Computed values

Calculations on the reaction Cl* + Hf(NMe2)4 → NMe2* + HfCl(NMe2)3 (Hf(NMe2)4 = tetrakis(dimethylamido)hafnium) on chlorinated monoclinic HfO$_2$($\bar{1}$11) slab with a terminal Cl density of 2.3 nm⁻² and a bridging Cl density of 6.9 nm⁻² (surface cell area 1.31 nm²) with r2SCAN+rVV10 (remark: includes the strain of a crowded layer) yield a length of the new N-Hf bond in the product of 2.03 Å.
With rev-vdW-DF2//r2SCAN+rVV10, we obtain for the reaction O-H* + Mo(PhEt)2 → O-Mo(PhEt)(PhEt·H)* (Mo(PhEt)2 = bis(ethylbenzene)molybdenum) on dehydrated a-SiO$_2$ (1.4 free OH nm⁻², strained and exposed Si) (surface cell area 1.45 nm²) (remark: r2SCAN+rVV10 missed its lab check on barriers; a lower path may exist; one patch of a glass that a learned potential made; the slab has a lower form) an activation barrier (from the adsorbed state) of 1.59 eV and a transition-state energy (relative to the separated reactants) of 0.62 eV.
With transition-state theory on optB88-vdW//r2SCAN+rVV10, we obtain for the reaction Hf(NMe2)4 → C8H23HfN4* + H* (by C-H scission, on the surface's metal atoms; Hf(NMe2)4 = tetrakis(dimethylamido)hafnium) at a full inhibitor layer of (dimethylamino)trimethylsilane (bound by SiMe3(NMe2) → SiC3H9* + C2H6N*; 1.1 per nm²), less one molecule per cell, on (0001) face of ruthenium with atomic oxygen adsorbed in one of every four hcp hollows (2×2 periodicity) (lateral cell area 1.76 nm², under 10 Pa of gas) (remark: not checked against measurements; assumes that the H is carried off; with estimated vibrations) a log10 of the net rate per site in s⁻¹, ignoring competing reactions (150 °C) of 3.6, a log10 of the net rate per site in s⁻¹, ignoring competing reactions (250 °C) of 4.1 and a log10 of the net rate per site in s⁻¹, ignoring competing reactions (350 °C) of 4.0.
Calculations on trimethylgallium adsorbed on a full inhibitor layer of butanethiol (bound by BuSH → C4H9S* + ½ H2; 5.6 per nm²) on TiN(100) (clean surface) (surface cell area 1.78 nm²) with transition-state theory on r2SCAN+rVV10 (remark: not checked against measurements; its electronic state is in doubt; the reference layer relaxed to a lower form; with estimated vibrations) yield a log10 of the rate constant of molecular desorption in s⁻¹ (150 °C) of 12.9.
Calculations on the reaction Hf(MeCp)2Me2 → C14H19Hf* + H* (by C-H scission; Hf(MeCp)2Me2 = dimethylbis(methylcyclopentadienyl)hafnium) at a full inhibitor layer of acetic acid (bound by AcOH → C2H3O2* + ½ H2; 7.4 per nm²), less one molecule per cell, on bare W(110) slab (surface cell area 1.48 nm²) with optB88-vdW//r2SCAN+rVV10 (remark: not checked against measurements) yield a transition-state energy (relative to the separated reactants) of 2.11 eV and a shift of the transition-state energy by the inhibitor (inhibited less uninhibited surface, each at its best site) of 3.77 eV.
Calculations on bis(ethylcyclopentadienyl)ruthenium adsorbed on a full inhibitor layer of butylsilane (bound by SiH3(nBu) → SiC4H11* + ½ H2; 6.1 per nm²), less one molecule per cell, on bare Cu(111) slab (surface cell area 1.48 nm²) with rev-vdW-DF2//r2SCAN+rVV10 (remark: not checked against measurements) yield a molecular adsorption energy (negative if bound) of -0.75 eV.